[DFT-r2SCAN] Si18.7Y13.1Al5.6O57N5.6 glass (remark: a learned potential made the glass): energy of formation = -3.067 eV per atom
[DFT-r2SCAN] Al25.6Si9.8Ti2.3O62.4 glass (remark: a learned potential made the glass): energy of formation = -3.057 eV per atom
[DFT-r2SCAN] Si22.5Y16.3O44.7N16.5 glass (remark: a learned potential made the glass): energy of formation = -2.756 eV per atom
[r2SCAN+D3] amorphous As38Ge22Se28.4Te11.6 (remark: a learned potential made the glass): energy of formation = -0.005 eV per atom
[r2SCAN+D3] germanium-arsenic-selenium glass (36 at.% Ge, 14 at.% As and 50 at.% Se) (remark: a learned potential made the glass): energy of formation = -0.111 eV per atom
[DFT-r2SCAN] Y-doped SiO2 glass (15 cation % Y) (remark: a learned potential made the glass): energy of formation = -3.030 eV per atom
[DFT-r2SCAN] amorphous Si36Ta29Al27Ti8 oxide (remark: a learned potential made the glass): energy of formation = -2.981 eV per atom
[DFT-r2SCAN] Si27Al10O51N12 glass (remark: a learned potential made the glass): energy of formation = -2.530 eV per atom
[DFT-r2SCAN] amorphous Si88Al12 oxide (remark: a learned potential made the glass): energy of formation = -2.914 eV per atom
[DFT-r2SCAN] Si29.6Y5.5Al1.8O48.5N14.5 glass (remark: a learned potential made the glass): energy of formation = -2.555 eV per atom
[DFT-r2SCAN] amorphous Al48Si40La12 oxide (remark: a learned potential made the glass): energy of formation = -3.121 eV per atom
[DFT-r2SCAN] Ta/Y-doped SiO2 glass (9 cation % Ta and 8 cation % Y) (remark: a learned potential made the glass): energy of formation = -2.969 eV per atom
[r2SCAN+D3] GeSe3 glass (remark: a learned potential made the glass): energy of formation = -0.126 eV per atom
[DFT-r2SCAN] Al20.7Si19.9O36.2N23.1 glass (remark: a learned potential made the glass): energy of formation = -2.209 eV per atom
[r2SCAN+D3] gallium-arsenic-sulfur glass (7 at.% Ga, 50 at.% As and 43 at.% S) (remark: a learned potential made the glass): energy of formation = -0.117 eV per atom
[DFT-r2SCAN] Si19.7La13.9Al5O48.5N12.9 glass (remark: a learned potential made the glass): energy of formation = -2.836 eV per atom